Calculated properties

Compound; System; Method; e²qQ/h for ⁶⁹Ga [MHz]; Integrated spin magnetization in the atom's Voronoi volume [electrons]
wurtzite gallium(III) nitride; (Cd(Ga)–Cd(Ga)) defect complex, charge +1, spin 3/2, about C1 symmetry, nucleus: Ga with 4 N at 1.94 to 1.95 Å, 3.85 Å from the atom with the most spin, mean of 2 alike; PBEsol on HSE06 geometries; 4.53; 0.001